Computed values

[r2SCAN+U] CrGeSbO6 (space group P42nm): distance to the next valence band of its spin = 0.00 eV
[r2SCAN+U] AcUHfO6 (space group P-31c): distance to the next valence band of its spin = 0.00 eV, distance to the valence top of the other spin = 1.27 eV
[r2SCAN+U] LiMn2O2(SO4)2 (space group P1): distance to the next valence band of its spin = 0.10 eV
[r2SCAN+U+rVV10] triclinic KCaCo2Cl8 (potassium calcium cobalt chloride) (space group P-1, #2): distance to the next valence band of its spin = 0.10 eV, distance to the valence top of the other spin = 0.25 eV
[r2SCAN+U] trigonal SrCaNiF6 (strontium calcium nickel fluoride) (space group P-31c, #163): distance to the next valence band of its spin = 0.00 eV, distance to the valence top of the other spin = 0.16 eV
[r2SCAN+U] HgCdNiF6 (space group P-31c): distance to the next valence band of its spin = 0.00 eV
[r2SCAN+rVV10] monoclinic C5H5ClCuN2O3 (space group C2/c, #15): distance to the next valence band of its spin = 0.00 eV
[r2SCAN] orthorhombic Li3RuCl8 (lithium ruthenium chloride) (space group C222, #21): distance to the next valence band of its spin = 0.00 eV
[r2SCAN] K2Ag2TeO6 (space group C2/m): distance to the next valence band of its spin = 0.02 eV
[r2SCAN+U] Mg6NiCrO8 (space group P4/mmm): distance to the next valence band of its spin = 1.78 eV
[r2SCAN+rVV10] monoclinic Na3UTe4 (sodium uranium telluride) (space group P2/c, #13): distance to the next valence band of its spin = 0.00 eV
[r2SCAN+rVV10] monoclinic Cs3LaNp2Te6 (cesium lanthanum neptunium telluride) (space group C2/m, #12): distance to the next valence band of its spin = 0.08 eV